When interstitial H (H$_{i}$) diffusion in O2 Ru1 (#136) is calculated with r²SCAN+rVV10 on rescaled r²SCAN geometries (remark: not checked against measurements; run without spin, though r2SCAN would give the crystal moments), the diffusion barrier along [001] without ZPE correction is 0.89 eV and the energy barrier for [001] diffusion with zero-point vibrational energy from r2SCAN is 0.74 eV.
We ran r²SCAN+rVV10 on rescaled r²SCAN geometries on interstitial P (P$_{i}$) diffusion in Al2 Cu1 (#140) (remark: not checked against measurements) and found that its diffusion barrier along [001] without ZPE correction is 0.49 eV and its energy barrier for [001] diffusion with zero-point vibrational energy from r2SCAN is 0.47 eV.